Formula & Functional & Remark & Result \\
\hline
amorphous Co45Fe28B22Sc5 & r2SCAN & a learned potential made the glass & density 7.46 g/cm³ \\
melt-quenched amorphous W–Mo–B (57 at.% W, 12 at.% Mo and 31 at.% B) & r2SCAN & a learned potential made the glass & constant-volume specific heat (harmonic approximation, 500 K) 0.194 J/(g K); constant-volume specific heat (harmonic approximation, 600 K) 0.198 J/(g K) \\